When interstitial B segregated to the (114)[1-10] STGB of C11b-structured WSi2 (most energetically favourable interstice, solute density of one atom per 0.82 nm²) is calculated with r2SCAN (remark: not checked against measurements), the segregation energy, E_seg, with the solute at an interstitial site in bulk WSi2 as reference (negative for attraction) is -2.25 eV.
We ran RPBE on interstitial C at the coincidence interface of tetragonal WSi2(110) with Ta-terminated WC-type TaN(0001) (one solute atom per 0.71 nm², matched at 4:9 surface cells, rotated by 0.2°, TaN strained by 3.1% and 2.3%) (remark: not checked against measurements; an idealized interface, with no sites tried inside the TaN) and found that its E_seg at the most stable site, relative to a bulk WSi2 interstitial site (negative = bound) is -4.14 eV.